Simulation summary

| compound | case | functional | remark | common logarithm of the first-order rate constant (s⁻¹) at 200 °C | common logarithm of the first-order rate constant (s⁻¹) at 300 °C | common logarithm of the first-order rate constant (s⁻¹) at 400 °C |
|---|---|---|---|---|---|---|
| outward diffusion of F at the Pd(111) surface | the most weakly bound atom of an adsorbed layer of 5.0 F atoms/nm² (3 per cell), with the others left on the surface, from its most stable site 2.15 to 4.3 Å deep to that on the surface | rev-vdW-DF2 + harmonic transition-state theory | not checked against measurements; a host atom moved far off its site; the saddle leads to a state with a displaced host atom | 6.1 | 7.3 | 8.2 |